1. CdTe in F-43m, in shear on (110) along [1-10], other stresses relaxed: r²SCAN (remark: not checked against measurements; approximate; only a few wavevectors were tested) ideal strength (true stress, limited by phonon instability) 2.76 GPa, engineering shear strain at which the crystal first becomes unstable 45.9 %
2. Mo(CH3NCH2)(N(CH3)2) adsorbed on Si-terminated Mo3Si(110) precovered with 14.8 Si per nm², 1.35 nm² surface supercell: r²SCAN+rVV10//rev-vdW-DF2 (remark: the same calculation in rev-vdW-DF2 missed its lab check on clean surfaces; the surface itself rearranges; the layer has a lower arrangement that the search missed) energy of formation from Mo(s), CH₄(g), NH₃(g) and H₂(g) 3.32 eV, change in adsorption energy relative to the clean surface (positive = weaker binding) 0.24 eV
3. non-crystalline In–Ga–Zn oxide with [In]:[Ga]:[Zn] = 1:1:2, O atom (neighbours Zn at 1.83 Å (which has 4 O), Zn at 1.90 Å (4 O), In at 2.04 Å (5 O)), quenched, defect-free, sample ID 6, 1 eV broadening applied, energy calibrant: measured ZnO peak: r²SCAN with half a core hole (remark: such values missed their lab check; a learned potential made the glass) oxygen K-edge XAS onset (0.25 Mb cross-section threshold) 531.91 eV, centre of gravity of the oxygen K-edge X-ray absorption spectrum over 528–548 eV 538.55 eV, position of the only O K-edge absorption peak 537.1 eV
4. gas-phase TS for protolytic formation of Ta(CH₃O)₂(CH₃)₃ from Ta(CH₃O)(CH₃)₃Cl and CH₃OH with release of HCl, singlet-state reaction: ωB97X-D3(BJ) r(H–Cl) for the bond being formed 1.52 Å, Mayer bond index for the forming H-Cl bond 0.58